Calculated properties

Task: estimate the TASK result for an As dangling bond backed by one each of As, Ga and In, with a SH group added, near the interface of Al<sub>2</sub>O<sub>3</sub> on As-terminated In<sub>0.5</sub>Ga<sub>0.5</sub>As(001) (0.9 Å into the In0.5Ga0.5As from interface 1, the upper As-terminated (001) face of In0.5Ga0.5As against Al2O3) (remark: one site in one model; a metastable level in HSE06; a lower structure may be missing; the passivant doesn't stay bonded at the defect; the defect moves or rebonds away from this site; the same calculation in HSE06 missed its lab check).
Answer: E<sub>t</sub> − E<sub>v</sub> (-1/-2), In<sub>0.5</sub>Ga<sub>0.5</sub>As 0.52 eV